We ran PET-OMat-S (machine-learned potential) on Mg3Cu2Hg2P4 [P-3m1] and found that its Hill-averaged shear modulus G_H is 14.48 GPa, its Hill-averaged Young's modulus is 40.71 GPa, its C11 is 112.3 GPa, its C12 is 81.28 GPa, its C13 is 49.08 GPa and its C33 is 85.16 GPa.

We ran MACE-MPA-0 (machine-learned potential) on OsAg2CuO4 [P2/m] (remark: doubtful: it relaxed to a cell whose proportions differ from the given one's by over 8%) and found that its Hill-averaged shear modulus G_H is 19.67 GPa, its Hill-averaged Young's modulus is 54.75 GPa, its Poisson's ratio (Voigt–Reuss–Hill average) is 0.392, its longitudinal sound velocity v_l (polycrystalline) is 3.666 km/s, its polycrystalline shear wave velocity is 1.545 km/s and its elastic-constant Debye temperature T_D is 218.8 K.

When IrPb [Cmcm] is calculated with PET-OMAD-S (machine-learned potential), the Hill-averaged shear modulus G_H is 40.15 GPa, the Hill-averaged Young's modulus is 109.8 GPa, the Poisson's ratio (Voigt–Reuss–Hill average) is 0.367, the longitudinal sound velocity v_l (polycrystalline) is 3.458 km/s, the polycrystalline shear wave velocity is 1.586 km/s and the elastic-constant Debye temperature T_D is 193.5 K.

We ran GGA-PBEsol on ordered Cd0.25Hg0.75S [R3m] and found that its Hill-averaged shear modulus G_H is 16.11 GPa, its Hill-averaged Young's modulus is 44.40 GPa, its C11 is 88.46 GPa, its C12 is 49.88 GPa, its C13 is 43.89 GPa and its C33 is 92.81 GPa.